Simulation summary

[WC] orthorhombic Ru2PtCuAl2(010) (space group No. 65), 12.6 Å film (remark: doubtful: it includes the strain energy of another functional's geometry): specific surface energy = 2.50 J/m2
[r²SCAN] rhombohedral In2Al3P3Sb2(11-20) (space group No. 160), 6.2 Å film: specific surface energy = 0.63 J/m2
[r²SCAN] tetragonal Ti4VGe3(101) (space group No. 140), 11.1 Å film: specific surface energy = 2.00 J/m2
[MACE-MPA-0 (machine-learned potential)] tetragonal Nb5Mn4Ru(110) (space group No. 123), 4.3 Å film: specific surface energy = 1.92 J/m2
[PBEsol] tetragonal Zr8Au(110) (space group No. 139), 13.5 Å film: specific surface energy = 1.82 J/m2
[r²SCAN] tetragonal HfVGa(100) (space group No. 129), 9.2 Å film: specific surface energy = 2.42 J/m2
[HSE12s] tetragonal LaPdGe2Si(100) (space group No. 107), 11.1 Å film (remark: doubtful: it includes the strain energy of another functional's geometry): specific surface energy = 0.94 J/m2
[PBEsol] trigonal CaAlSiH(11-20) (space group No. 156), 4.1 Å film: specific surface energy = 1.06 J/m2
[MACE-MPA-0 (machine-learned potential)] monoclinic Mn4GaAl5(100) (space group No. 12), 17.7 Å film: specific surface energy = 1.71 J/m2
[OFR2] hexagonal V4AlC2P(11-20) (space group No. 187), 7.4 Å film (remark: doubtful: it includes the strain energy of another functional's geometry): specific surface energy = 2.81 J/m2
[r²SCAN] rhombohedral BaCa6(10-10) (space group No. 148), 9.5 Å film (remark: doubtful: it includes the strain energy of another functional's geometry): specific surface energy = 0.49 J/m2
[BLYP] TiWB2 (space group Pmc21), (010) surface, 9.0 Å film (remark: doubtful: it includes the strain energy of another functional's geometry): specific surface energy = 3.04 J/m2
[PET-OMAD-S (machine-learned potential)] cubic Ti2NbIn(110) (space group No. 225), 11.6 Å film: specific surface energy = 1.74 J/m2
[r²SCAN] cubic MgTiIrGa(110) (space group No. 216), 15.3 Å film: specific surface energy = 1.77 J/m2
[HSE06] tetragonal Zn2SnGeAs4(100) (space group No. 82), 14.4 Å film: specific surface energy = 0.87 J/m2
[AM05] rhombohedral LaNiSi2(11-20) (space group No. 166), 7.8 Å film (remark: doubtful: it includes the strain energy of another functional's geometry): specific surface energy = 1.42 J/m2